Task: estimate the vdW-DF result for PtSnTi₂Se₈ [#10].
Answer: mean atomic volume 25.9 A^3/atom

Task: estimate the hybrid DFT (HSE06) result for AlCo₂Lu₂ [#71].
Answer: mean atomic volume 17.3 A^3/atom

Q: What does PET-MAD-S 1.6+D3(BJ) (machine-learned potential) give for ZnIn2SnN4 [I-4]?
A: The mean atomic volume is 14.4 A^3/atom.

Q: What does hybrid DFT (HSE06) give for IrCoSb₂Te₂ [#4]?
A: The mean atomic volume is 21.0 A^3/atom.

Q: What does SCAN+rVV10 give for GaIr₂Sc [#225]?
A: The mean atomic volume is 14.6 A^3/atom.

Q: What does DFT-PBEsol give for TiVW2 [P4/mmm]?
A: The mean atomic volume is 14.8 A^3/atom.

Task: estimate the AM05 result for Hg₂AgBSe₄ [#82].
Answer: mean atomic volume 23.8 A^3/atom

Task: estimate the HISS result for SnTaHf₂ [#63].
Answer: mean atomic volume 20.4 A^3/atom